Crystal  Space group  Case  Theory  E_strain [meV/atom]  ⟨σ_∥⟩ (tension positive) [GPa]
ScCu2GaO4  P-3m1  +2.25% biaxial strain in (0001), no Poisson relaxation  GGA-PBEsol  9.820  6.047